Calculated properties

At the vdW-DF3-opt2 level, CsIn4I5 (space group I4/m) shows a formation energy of -0.91 eV per atom.